Computed values

compound & theory & result \\
\hline
a Σ19(116) grain boundary in Mo with S for its roomy atom & DFT (r2SCAN) & energy of segregation per defect -2.07 eV; GB energy 1.06 J/m^2; GB excess volume 1.00 Å; GB resistance-area product (RA) 0.931 fΩ m² \\
W Σ9(114) grain boundary with a vacancy at the loose site & r2SCAN (on a learned potential's structure, mesh ang: 24) & energy of segregation per defect -3.33 eV \\